First-principles data

At the r²SCAN level, a (001)-oriented surface of Ca1 Cu10 Zn2 (Fmmm) shows a work function of 4.12 eV.
At the the RPA on formation and cohesion (on r²SCAN's orbitals) level, Ag3 Y2 (I4/mmm) shows a RPA formation energy of -0.32 eV/atom and an atomisation energy per atom within the random phase approximation (RPA) of 3.68 eV/atom.
According to r²SCANh, Ag2 Be1 Si1 Te4 (I-42m) has a calculated E_gap of 0.94 eV.
According to r²SCAN+rVV10, the (110) surface of Cs3LuI6 (C2) has a surface energy σ of 0.15 J/m^2.
At the r²SCAN level, a (331)-oriented surface of hercynite (ferrous aluminate) (remark: may be polar) shows a surface energy σ of 1.81 J/m^2.
At the r²SCAN, on the structure from HSEsol level, Cd1 Mg1 P4 Sn2 (I-4) shows an electronic contribution to the dielectric constant (r2SCAN) of 9.04.
At the r²SCAN level, a (11-24)-oriented surface of B4 Nb1 Sm1 (P6/mmm) shows a surface energy σ of 2.46 J/m^2.
According to DD-r²SCANH with spin-orbit coupling, defect chalcopyrite CdAl2Te4 (I-4) has a DD-r2SCANH minimum direct gap minus fundamental gap of 0.00 eV.
At the r²SCAN, with independent particles level, Ca1 Cd2 (Imma) shows a 365 nm k value of the film of 2.08 and a Re(ñ) of the film at 365 nm of 1.12.
According to r²SCAN, Au1 Si1 (Pnma) has an E_f of 0.13 eV/atom.
According to r²SCAN, K2La2Ti3O10 (I4/mmm) has a K_0 of 116 GPa.
At the HSE06, on the structure from r²SCAN+U, of the electrons alone, at long wavelengths level, Ca1 Cu3 O12 Sn4 (Im-3) shows an optical anisotropy Δn of 0.000 and a refractive index (RI) of 2.059.